[r²SCAN] FeGa2Al6 in P-62m, hexagonal: magnetic moment = 0.0 μB/atom
[r²SCAN] AcNi2Ge in Pnma: magnetic moment = 0.0 μB/atom
[r²SCAN] MoBe12 in I4/mmm: magnetic moment = 0.0 μB/atom
[r²SCAN] Hf6PtBi2 in P-62m, hexagonal: magnetic moment = 0.0 μB/atom
[r²SCAN] Ni5Pd in Cmmm, orthorhombic: magnetic moment = 0.7 μB/atom
[r²SCAN] BaMg2(PO4)2 in P-3, trigonal: magnetic moment = 0.0 μB/atom
[r²SCAN] CaSi2B2O8 in P-1, triclinic: magnetic moment = 0.0 μB/atom
[r2SCANh] YSc17Ir6O36 in P1: magnetic moment = 0.0 μB/atom
[r2SCAN+rVV10] Rb2PdSe2 in Immm, orthorhombic: magnetic moment = 0.0 μB/atom
[r2SCAN+U] MgV3O9 in C2/c, monoclinic: magnetic moment = 0.1 μB/atom
[r2SCAN+U] PbNi6Mn2Te3O18 in P6_3/m, hexagonal: magnetic moment = 0.0 μB/atom
[r²SCAN] Mg2Al7 in P-31m, trigonal: magnetic moment = 0.0 μB/atom
[r2SCAN+rVV10] Ti3N in R-3c, rhombohedral: magnetic moment = 0.0 μB/atom
[r²SCAN] MgGaF5 in C2/c, monoclinic: magnetic moment = 0.0 μB/atom
[r²SCAN] Nb2BeSi in P2_1/m, monoclinic: magnetic moment = 0.0 μB/atom
[r²SCAN] Ti2Zn2Al in Cmmm (remark: the magnetic order is undecided): magnetic moment = 0.3 μB/atom